We ran r2SCAN on r2SCAN+rVV10 geometries on a surface Cu atom (bonded to 7 Cu, and to Cl of the adsorbate; 0.1 Å above the adsorbate-free surface's top heavy atom; one of 2 alike) beside the adsorbed product of the step SiH2Cl2 → SiH2Cl* + Cl* on pristine copper (110) substrate (surface coverage 0.93 nm⁻²) (remark: the product may have lower forms) and found that its Bader effective charge of copper in the ground state is 0.21 e and its final-state Bader charge of Cu, including the core-hole charge is 0.69 e.
We ran r2SCAN meta-GGA on Cu(Mo) in cubic Mo (No. 229) (supercell, N_sites = 108) and found that its Bader charge on Cu is -0.39 e, its shortest Cu-Mo interatomic distance is 2.75 angstrom, its off-centre shift of copper relative to its lattice site is 0.00 angstrom, its Cu coordination number (CN) is 8, its V_rel is -3.0 Å3 and its mean diagonal elastic dipole component (P11 + P22 + P33)/3 is -5.0 eV.
When the (Cuᵢ + Lu(Hf)) complex in m-HfO₂ (charge 0, atom: Cu with 4 O at 1.89 to 2.38 Å, 3 Hf at 2.60 to 2.83 Å and 1 Lu at 2.70 Å, part of the defect) is calculated with r2SCAN meta-GGA, the ground-state partial charge on copper from Bader analysis is 0.63 e.